DFT (LDA) predicts that Cu2AlGaO4 [Imm2, #44] (+0.5% biaxial strain in the (001) plane) has an electron effective mass m* of 0.53 mₑ.

r2SCAN+rVV10 gives GeZnO2 [Pmma, #51] an electron effective mass m* of 0.47 mₑ.

DFT-r2SCAN gives Pb3HfTi2O9 [Pm, #6] (remark: doubtful) an electron effective mass m* of 1.15 mₑ.

DFT (LDA) predicts that W2SeTe3 [P-3m1, #164] (P-3m1 order with 20% unlike pairs) has an electron effective mass m* of 0.52 mₑ.

DFT-r2SCAN gives K6ZnS4 [P63mc] (-0.75% uniaxial strain along [11-20]) an electron effective mass m* of 0.41 mₑ.

DFT-PBE predicts that CdZn5S3Se3 [Cm, #8] (-1.5% biaxial strain in the (001) plane, other dimensions held) has an electron effective mass m* of 0.14 mₑ.

DFT-PBE gives Cd2YNbO6 [Cc] an electron effective mass m* of 0.63 mₑ.

DFT (LDA) predicts that AlInGa2Zn2O8 [Pm, #6] has an electron effective mass m* of 0.22 mₑ.

GFN1-xTB (tight binding) predicts that GeSi4C5 [R3m, #160] (on the lattice of SnSi4C5) has an electron effective mass m* of 0.48 mₑ.

DFT-PBE gives GeTeO4 [Cmmm, #65] (remark: doubtful) an electron effective mass m* of 0.92 mₑ.

DFT-r2SCAN predicts that CaGaGeH [P3m1, #156] (-1% biaxial strain in the (0001) plane) (remark: doubtful) has an electron effective mass m* of 0.29 mₑ.

When SiO2 (amorphous) is measured, the electron mass is 0.5 m_e (film, tunnelling effective mass, thermally grown thin oxide, Fowler-Nordheim tunnelling). DFT-r2SCAN gives β-tridymite silica [P6_3/mmc, #194] (at 2 GPa) an electron effective mass m* of 0.61 mₑ.